amorphous SiOCN with 11 at.% H (Si$_{40}$O$_{40}$N$_{18}$C$_{10}$H$_{14}$ model), one Xe atom, at one cell's bottleneck, in a ring of 9 Si, 2 C, 4 N and 3 O atoms, centred 1.67 Å from the nearest atom of the undisturbed glass, closest contact Xe to H 2.48 Å, at the transition state by r2SCAN+rVV10 (remark: the glass is a bond-switching model) -> Bader charge of Xe 0.07 e, largest displacement of an atom of the glass 1.80 Å, strain energy of the glass 1.25 eV
sp²-bonded amorphous phase of BN, one Xe atom, at the barrier top in a single cell's bottleneck, within a ring of 9 B and 9 N, centred 1.52 Å from the nearest atom of the undeformed glass, tightest contact 2.63 Å between Xe and B by r2SCAN+rVV10 (remark: the glass is a bond-switching model; bonds of the glass change) -> Bader charge of Xe 0.05 e, largest displacement of an atom of the glass 2.16 Å, strain energy of the glass 3.30 eV, strain energy that stays once the gas is removed 0.64 eV
hydrogenated amorphous silicon carbonitride (a-SiCN:H, 21 at.% H, Si$_{46}$N$_{32}$C$_{26}$H$_{28}$ cell), one Xe atom, solute at rest in its lowest-energy site in one amorphous cell, centred 2.56 Å from the nearest atom of the solute-free host, minimum solute–host separation r(Xe–H) = 2.65 Å by r2SCAN+rVV10 (remark: the glass is a bond-switching model) -> Bader charge of Xe 0.03 e, largest displacement of an atom of the glass 1.34 Å, strain energy of the glass 0.00 eV
hydrogenated amorphous silicon carbide (SiC:H) with 42% H (modelled as Si40C44H60), one Xe atom, at one cell's bottleneck, centred 1.59 Å from the nearest atom of the undisturbed glass, closest contact Xe to H 2.15 Å, at the transition state by r2SCAN+rVV10 (remark: the glass is a bond-switching model) -> Bader charge of Xe 0.04 e, largest displacement of an atom of the glass 1.40 Å, strain energy of the glass 1.22 eV